## the reaction 1/2 [Cu(Me-amd)]2(g) → Cu(s) + 1/2 HMe-amd(g) + 1/2 CH3NC(CH3)NCH2(g), HMe-amd: N,N'-dimethylacetamidine, Me-amd: N,N'-dimethylacetamidinate
CCSD(T) with measured sublimation enthalpies results
ΔH_r at 298 K: 0.49 eV

## the reaction Cu(hfac)(vtms)(g) + 3/2 [AlCl3]2(g) + 7/2 H2(g) → CuAl2(s) + Al(hfac)Cl2(g) + vtms(g) + 7 HCl(g), hfac: hexafluoroacetylacetonate, vtms: vinyltrimethylsilane, SiC5H12
CCSD(T) with measured sublimation enthalpies and rev-vdW-DF2's formation energy of the solid results
ΔH_r at 298 K: 7.07 eV

## reaction 3 AlH3(N(CH3)3)(g) + WF6(g) → W(s) + 3 AlHF2(g) + 3 N(CH3)3(g) + 3 H2(g)
CCSD(T) with measured sublimation enthalpies results
ΔH_r at 298 K: -4.86 eV

## reaction Rh(CH2CHCHCH2)Cp(g) + 9 HCOOH(g) → Rh(s) + 18 CO(g) + 29/2 H2(g)
ωB97M-V with measured sublimation enthalpies results
remark: this method missed its lab check
ΔH_r at 298 K: 12.56 eV

## reaction Ni(EtCp)2(g) + SiCl4(g) + H2(g) → NiSi(s) + 2 cyclo[C(CHCH3)CHCHCHCH](g) + 4 HCl(g)
ωB97M-V with measured sublimation enthalpies and rev-vdW-DF2's formation energy of the solid results
remark: this method missed its lab check
ΔH_r at 298 K: 3.60 eV

## overall deposition reaction PtF₆(g) + 5/2 SiH₂Cl₂(g) → PtSi(s) + 3/2 SiF₄(g) + 5 HCl(g)
CCSD(T) with measured sublimation enthalpies and rev-vdW-DF2's formation energy of the solid results
ΔH_r at 298 K: -17.43 eV

## reaction Co(acac)2(g) + 0.6735 SiH(CH3)3(g) → Co(s) + 0.6735 Si(CH3)3(OC(CH3)(CHC(CH3)(O)))(g) + 0.9388 CHCCHCO(g) + 6/7 CO2(g) + 2.02 CH4(g), acac: acetylacetonate
ωB97M-V with measured sublimation enthalpies results
remark: this method missed its lab check
ΔH_r at 298 K: 1.77 eV

## reaction TiCl₄(g) + 3 SiH₃CH₃(g) → TiSi(s) + 2 SiCl₂(g) + 3 H₂(g) + 3 CH₄(g), per TiCl₄ consumed
ωB97M-V with measured sublimation enthalpies and rev-vdW-DF2's formation energy of the solid results
remark: this method missed its lab check
ΔH_r at 298 K: 1.12 eV

## the reaction Ir(CH2CHCH2)(CO)3(g) → Ir(s) + 3/2 C2H2(g) + 3 CO(g) + H2(g)
CCSD(T) with measured sublimation enthalpies results
ΔH_r at 298 K: 4.14 eV

## reaction Ru(PhEt)(chd)(g) → Ru(s) + PhEt(g) + chd(g), PhEt: ethylbenzene, chd: 1,3-cyclohexadiene
ωB97M(2) with measured sublimation enthalpies results
remark: the same calculation in ωB97M-V missed its lab check
ΔH_r at 298 K: -0.14 eV

## reaction WOF4(g) + 5 SiH3Cl(g) → WSi2(s) + 2 SiF2(g) + SiO(g) + 5 H2(g) + 5 HCl(g)
CCSD(T) with measured sublimation enthalpies and rev-vdW-DF2's formation energy of the solid results
ΔH_r at 298 K: 2.76 eV

## the reaction RuCl2(CO)3(g) + Al(CH3)3(g) → RuAl(s) + 1/2 C2H6(g) + 2 CH3Cl(g) + 3 CO(g)
ωB97M-V with measured sublimation enthalpies and rev-vdW-DF2's formation energy of the solid results
remark: this method missed its lab check
ΔH_r at 298 K: -0.20 eV